Simulation summary

According to r2SCAN+rVV10//rev-vdW-DF2, acac* + NH3* → Hacac* + NH2* on Ru(0001) (Hacac: acetylacetone (enol), acac: acetylacetonate) (remark: not checked against measurements) has an energy of reaction with all species adsorbed separately of 0.44 eV.
According to RPBE//rev-vdW-DF2, CH3C(CH)O* dissociation to CH3C(C)O* + H* at the (321) surface of molybdenum (remark: not checked against measurements) has an energy of reaction with all species adsorbed separately of -0.68 eV.